Computed values

MACE-MPA-0 (machine-learned potential) predicts that CaBiSbB₂O₇ (space group R3) has an E_form of -2.2 eV per atom.
SevenNet-l3i5 (machine-learned potential) gives Rh2Pt7 (space group Fmmm) an E_form of 0.0 eV per atom.
PET-OMat-S (machine-learned potential) predicts that Nb₂Ru₃Sn₂ (space group R3m) has an E_form of -0.3 eV per atom.
r²SCAN predicts that In₂Ga₄Te₅Se (space group Cm) (remark: doubtful: it includes the strain energy of another functional's geometry) has an E_form of -0.5 eV per atom.
PET-MAD-S 1.6 (machine-learned potential) predicts that Ba7As3N2 (space group I4/mmm) has an E_form of -1.0 eV per atom.
WC predicts that Nb₂Mn₃Co (space group R3̄m) (remark: doubtful: it includes the strain energy of another functional's geometry) has an E_form of -0.2 eV per atom.
GGA-PBEsol gives Zr₂GaB (space group R3̄m) an E_form of -0.5 eV per atom.
GGA-PBEsol gives C15 HfNi₂ an E_form of -0.5 eV per atom.
DFT-LDA gives TiPtTe₄ (space group P2/m) an E_form of -0.4 eV per atom.
r²SCAN gives MgTl2P2 (space group P63/mmc) an E_form of -0.1 eV per atom.
OFR2 gives Hf₂MnCo₃ (space group R3̄m) (remark: doubtful: it includes the strain energy of another functional's geometry) an E_form of -0.4 eV per atom.
mBEEF predicts that MgYNi₄ (space group F4̄3m) has an E_form of -0.4 eV per atom.
r²SCAN+rVV10 predicts that BiSbOS2 (space group P4/nmm) has an E_form of -0.8 eV per atom.
BEEF-vdW gives Al₂AsSb (space group Aem2) (remark: doubtful: it includes the strain energy of another functional's geometry) an E_form of -0.3 eV per atom.
rev-vdW-DF2 predicts that Zr₄SiC₅ (space group R3m) has an E_form of 0.2 eV per atom.
TM predicts that CdZn₄S₂Se₃ (space group Imm2) (remark: doubtful: it includes the strain energy of another functional's geometry) has an E_form of -0.6 eV per atom.